ordered Ga0.5Al0.5Sb (C222), neutral gallium self-interstitial (Ga_i), supercell size: 24 atoms; DFT-r2SCAN; theoretical largest E_g near the Fermi energy 0.648 eV; theoretical highest occupied to lowest unoccupied eigenvalue gap 0.000 eV
Ca2O4Sn (Imma), substitutional vanadium impurity at the tin site, sublattice concentration 1/4; GW (G0W0@r²SCAN); theoretical largest E_g near the Fermi energy 2.515 eV; theoretical highest occupied to lowest unoccupied eigenvalue gap 2.515 eV; vs experiment: undoped Ca2O4Sn (Pbam): band gap = 5.05 eV